DFT results

neutral hydrolysis of the Ge–H bond of SiGe in aqueous media (cluster model: Ge(SiH3)2F–H), pure water, 3 explicit water molecules added, via the associative pathway
functional: PBE0-D3(BJ)/SMD//B3LYP-D4
remark: this method missed its lab check; no saddle was found, so a constrained structure stands in for it
Gibbs energy of the first transition state relative to the separated reactants (Ge-O forms, 25 °C): 27.7 kJ/mol